formula & symmetry & case & method & remark & result \\
\hline
4H-SiC & P63mc & B on C's site next to Be on Si's site, 4H polytype, charge 0, spin 1/2, on the hexagonal site of Si and the quasi-cubic site of C, about Cs symmetry, nucleus: C with 4 Si at 1.89 to 1.90 Å, 2.95 Å from the atom with the most spin, mean of 2 alike & HSE & this charge is never the stable one; probably depends on the cell's size & isotropic ¹³C hyperfine coupling a 3.82 MHz; axial ¹³C hyperfine coupling b (A∥ = a + 2b) 3.74 MHz; net spin on the atom (in its Voronoi cell) 0.033 electrons; net s spin on the atom (in its PAW sphere) 0.001 electrons; net p spin on the atom (in its PAW sphere) 0.020 electrons \\
HfO$_{2}$ & Pca2$_{1}$, orthorhombic & complex of a La-on-Hf substitution and a C-on-O substitution (LaHf–CO), charge 0, spin 1/2, on the O site with 4 Hf at a mean 2.18 Å, about C1 symmetry, nucleus: C with 1 O at 1.41 Å, 3 Hf at 2.14 to 2.57 Å and 1 La at 2.58 Å, part of the defect and with the most spin & DD-PBE0 on HSE06 geometries & the electron may be partly the host's own & isotropic ¹³C hyperfine coupling a 36.2 MHz; axial ¹³C hyperfine coupling b (A∥ = a + 2b) 56.1 MHz; net spin on the atom (in its Voronoi cell) 0.595 electrons \\
C & Fd-3m & Y on C's site, charge +2, spin 3/2, about C3v symmetry, nucleus: C with 3 C at 1.48 to 1.51 Å and 1 Y at 2.00 Å, with the most spin, mean of 3 alike & PBEsol on HSE06 geometries & the ground state is unsure & isotropic ¹³C hyperfine coupling a 23.7 MHz; axial ¹³C hyperfine coupling b (A∥ = a + 2b) 17.4 MHz; net spin on the atom (in its Voronoi cell) 0.427 electrons \\
diamond cubic Si & Fd$\bar{3}$m, cubic & complex of Te at a substitutional site and C at a substitutional site (TeSi–CSi), charge +1, spin 1/2, about C3v symmetry, nucleus: C with 3 Si at 1.92 Å, part of the defect and with the most spin & r²SCAN on HSE06 geometries & sensitive to the k-mesh; rough, as it's sensitive to the k-mesh; in a test radical the isotropic part was over 25% off the all-electron value & isotropic ¹³C hyperfine coupling a 132 MHz; axial ¹³C hyperfine coupling b (A∥ = a + 2b) 53.9 MHz \\
sapphire (Al$_{2}$O$_{3}$) & - & complex of a Si-on-Al substitution and a C-on-O substitution (SiAl–CO), charge +1, spin 1, about C1 symmetry, nucleus: C with 1 Si at 1.83 Å and 3 Al at 2.00 to 2.18 Å, part of the defect and with the most spin & DD-PBE0 on HSE06 geometries & - & isotropic ¹³C hyperfine coupling a 32.8 MHz; axial ¹³C hyperfine coupling b (A∥ = a + 2b) -35.4 MHz; net spin on the atom (in its Voronoi cell) 1.456 electrons \\
h-BN & P6$_{3}$/mmc, hexagonal & complex of a C-on-B substitution and a C-on-B substitution (CB–CB), at the measured lattice, charge +1, spin 1/2, about C2v symmetry, nucleus: C with 3 N at 1.39 Å, part of the defect and with the most spin, mean of 2 alike & PBEsol on HSE06 geometries & - & isotropic ¹³C hyperfine coupling a 26.4 MHz; axial ¹³C hyperfine coupling b (A∥ = a + 2b) 34.6 MHz; net spin on the atom (in its Voronoi cell) 0.276 electrons \\